Task: estimate the LAK with a full core hole on r2SCAN geometries result for an O atom (of a hydroxyl; neighbours In at 2.18 Å (which has 5 O), In at 2.20 Å (6 O); H at 0.970 Å; 0.97 Å from the defect) at interstitial H (charge +1; as a hydroxyl; nearest metals In at 2.6 Å, In at 2.6 Å, Ga at 2.8 Å, Zn at 3.4 Å and In at 3.5 Å) in low-density amorphous InGaZnO4 (4.75 g/cm³) (convolved with a 1 eV broadening function, energies calibrated on the observed peak of ZnO) (remark: not checked against measurements; a learned potential made the glass).
Answer: absolute height of the 1st of 2 peaks in the oxygen K-edge absorption spectrum 1.64 Mb and σ_abs at O K-edge peak 2 of 2 0.86 Mb